We ran DFT (r2SCAN) on La2ScNi3Ge4 in #115 and found that its occupation n_5d per La atom is 2.2, its lanthanum 5d band centre (filled states only, Fermi level at zero) is -2.63 eV, its occupation n_4f per La atom is 0.2, its lanthanum 4f band centre (filled states only, Fermi level at zero) is -1.57 eV, its occupation n_3d per Sc atom is 1.8 and its scandium 3d band centre (filled states only, Fermi level at zero) is -1.72 eV.
When Nb3SI4Br3 in #156 is calculated with r2SCAN+rVV10, the occupation n_4p per Br atom is 5.2 and the barycentre of the filled part of the Br 4p band referenced to the valence band edge E_v is -3.98 eV.
We ran DFT (r2SCAN) on Ni3Cu2Zn2 in #12 and found that its occupation n_3d per Ni atom is 9.0, its nickel 3d band centre (filled states only, Fermi level at zero) is -1.76 eV, its occupation n_3d per Cu atom is 9.8, its copper 3d band centre (filled states only, Fermi level at zero) is -3.23 eV, its occupation n_3d per Zn atom is 10 and its zinc 3d band centre (filled states only, Fermi level at zero) is -7.57 eV.
When TiCuZn in #187 is calculated with DFT (r2SCAN), the occupation n_3d per Ti atom is 3.2, the titanium 3d band centre (filled states only, Fermi level at zero) is -1.66 eV, the occupation n_3d per Cu atom is 9.7, the copper 3d band centre (filled states only, Fermi level at zero) is -3.48 eV, the occupation n_3d per Zn atom is 9.9 and the zinc 3d band centre (filled states only, Fermi level at zero) is -7.64 eV.